HISS+SOC gives MgZn3S3Te (P3m1) (on the lattice of CdZn3S3Te) a calculated energy gap of 0.98 eV.
hybrid DFT (HSE06) predicts that CsAlSeS (Ama2) (+1% uniaxial strain along [001]) has a calculated energy gap of 3.89 eV.